Computed values

At the G0W0 with the Bethe-Salpeter equation (from r2SCAN) level, Ruddlesden-Popper dibarium stannate (I4/mmm, no. 139) shows an energy of the lowest direct exciton by G0W0 and the Bethe-Salpeter equation of 4.79 eV and a calculated binding energy of the exciton that the optical gap counts of 0.37 eV.
According to G0W0 with the Wannier-Mott model (from r2SCAN), Ca₃BN₃ (P4/mmm, no. 123) has an energy of the lowest direct exciton by G0W0 and the Bethe-Salpeter equation of 1.59 eV.
According to G0W0 with the Bethe-Salpeter equation (from r2SCAN), SnIn₁₀S₁₄ (Pm, no. 6) has an energy of the lowest direct exciton by G0W0 and the Bethe-Salpeter equation of 1.87 eV and a calculated binding energy of the exciton that the optical gap counts of 0.18 eV.
According to G0W0 with the Bethe-Salpeter equation (from r2SCAN), CaSiTeO₆ (P312, no. 149) has an energy of the lowest direct exciton by G0W0 and the Bethe-Salpeter equation of 5.73 eV and a calculated binding energy of the exciton that the optical gap counts of 1.17 eV.
At the G0W0 with the Bethe-Salpeter equation (from r2SCAN) level, HfNa₂S₃ (C2/m, no. 12) shows an energy of the lowest direct exciton by G0W0 and the Bethe-Salpeter equation of 3.40 eV and a calculated binding energy of the exciton that the optical gap counts of 0.31 eV.
At the G0W0 with the Bethe-Salpeter equation (from r2SCAN) level, MgZnSnO4 (P4122) shows an energy of the lowest direct exciton by G0W0 and the Bethe-Salpeter equation of 4.64 eV and a calculated binding energy of the exciton that the optical gap counts of 0.27 eV.
According to G0W0 with the Bethe-Salpeter equation (from r2SCAN), BiLuSrBaO₆ (Pc, no. 7) has an energy of the lowest direct exciton by G0W0 and the Bethe-Salpeter equation of 3.51 eV and a calculated binding energy of the exciton that the optical gap counts of 0.39 eV.
According to G0W0 with the Wannier-Mott model (from r2SCAN), AuLaS₂ (Pbcm, no. 57) (remark: with the binding by the Wannier-Mott model) has an energy of the lowest direct exciton by G0W0 and the Bethe-Salpeter equation of 2.19 eV.
At the G0W0 with the Bethe-Salpeter equation (from r2SCAN) level, MgB₂C₂ (Pnnm, no. 58) shows an energy of the lowest direct exciton by G0W0 and the Bethe-Salpeter equation of 2.62 eV and a calculated binding energy of the exciton that the optical gap counts of 0.17 eV.
At the G0W0 with the Bethe-Salpeter equation (from r2SCAN) level, Ga₂GeO₅ (P1̄, no. 2) shows an energy of the lowest direct exciton by G0W0 and the Bethe-Salpeter equation of 5.17 eV and a calculated binding energy of the exciton that the optical gap counts of 0.31 eV.
According to G0W0 with the Bethe-Salpeter equation (from r2SCAN), Ta₂ThO₇ (Imma, no. 74) has an energy of the lowest direct exciton by G0W0 and the Bethe-Salpeter equation of 4.78 eV and a calculated binding energy of the exciton that the optical gap counts of 0.70 eV.
At the G0W0 with the Wannier-Mott model (from r2SCAN) level, RhAgS₂ (R3m, no. 160) (remark: with the binding by the Wannier-Mott model) shows an energy of the lowest direct exciton by G0W0 and the Bethe-Salpeter equation of 1.30 eV.
At the G0W0 with the Bethe-Salpeter equation (from r2SCAN) level, GeSi₂O₆ (C2/c, no. 15) shows an energy of the lowest direct exciton by G0W0 and the Bethe-Salpeter equation of 7.47 eV and a calculated binding energy of the exciton that the optical gap counts of 1.26 eV.
According to G0W0 with the Bethe-Salpeter equation (from r2SCAN), ZnSHBr (P6₃mc, no. 186) has an energy of the lowest direct exciton by G0W0 and the Bethe-Salpeter equation of 4.62 eV and a calculated binding energy of the exciton that the optical gap counts of 0.38 eV.
According to G0W0 with the Bethe-Salpeter equation (from r2SCAN), Mg4ZnO5 (I4/m) has an energy of the lowest direct exciton by G0W0 and the Bethe-Salpeter equation of 6.52 eV and a calculated binding energy of the exciton that the optical gap counts of 0.40 eV.
At the G0W0 with the Wannier-Mott model (from r2SCAN) level, GeAsSe (Pnna, no. 52) (remark: with the binding by the Wannier-Mott model) shows an energy of the lowest direct exciton by G0W0 and the Bethe-Salpeter equation of 2.59 eV.
According to G0W0 with the Bethe-Salpeter equation (from r2SCAN), alumotantite (aluminum orthotantalate) has an energy of the lowest direct exciton by G0W0 and the Bethe-Salpeter equation of 5.10 eV and a calculated binding energy of the exciton that the optical gap counts of 0.54 eV.
According to G0W0 with the Bethe-Salpeter equation (from r2SCAN), GaCs₂F₅ (P4/mmm, no. 123) has an energy of the lowest direct exciton by G0W0 and the Bethe-Salpeter equation of 8.58 eV and a calculated binding energy of the exciton that the optical gap counts of 1.61 eV.
At the G0W0 with the Bethe-Salpeter equation (from r2SCAN) level, AlInS₃ (P6₁, no. 169) shows an energy of the lowest direct exciton by G0W0 and the Bethe-Salpeter equation of 3.66 eV and a calculated binding energy of the exciton that the optical gap counts of 0.33 eV.
According to G0W0 with the Bethe-Salpeter equation (from r2SCAN), DySCl (P2₁/c, no. 14) (remark: 4f levels left out) has an energy of the lowest direct exciton by G0W0 and the Bethe-Salpeter equation of 4.03 eV and a calculated binding energy of the exciton that the optical gap counts of 0.48 eV.
According to G0W0 with the Bethe-Salpeter equation (from r2SCAN), monoclinic indium orthoniobate has an energy of the lowest direct exciton by G0W0 and the Bethe-Salpeter equation of 4.53 eV and a calculated binding energy of the exciton that the optical gap counts of 0.64 eV.
At the G0W0 with the Bethe-Salpeter equation (from r2SCAN) level, zinc carbodiimide (ZnCN₂) (I4̄2d, no. 122) shows an energy of the lowest direct exciton by G0W0 and the Bethe-Salpeter equation of 5.33 eV and a calculated binding energy of the exciton that the optical gap counts of 0.77 eV.
According to G0W0 with the Bethe-Salpeter equation (from r2SCAN), K2NiF4-type ZrBa₂O₄ has an energy of the lowest direct exciton by G0W0 and the Bethe-Salpeter equation of 4.91 eV and a calculated binding energy of the exciton that the optical gap counts of 0.46 eV.